DFT results

H-transfer step from adsorbed CH2C to the Ru(0001) surface, CH2C* → CHC* + H*
functional: r2SCAN+rVV10//rev-vdW-DF2
remark: not checked against measurements
ΔE of reaction with adsorbates at infinite separation: -0.18 eV